First-principles data

zinc-blende BAs, Mo_i center, neutral by GGA-PBEsol (remark: from a small supercell, whose images affect the defect strongly) => Mo-B bond length (4 nearest B atoms) 2.15 angstrom, Mo-As bond length (6 nearest As atoms) 2.54 angstrom